Calculated properties

Formula & Space group & Case & Theory & Distance from arsenic to the furthest atom in its first coordination sphere [angstrom] & Strain along the (100) plane normal [%] \\
\hline
IrAsTe & Pmn21 & +1% biaxial strain in the (100) plane & DFT (r2SCAN) & 2.690 & -0.665 \\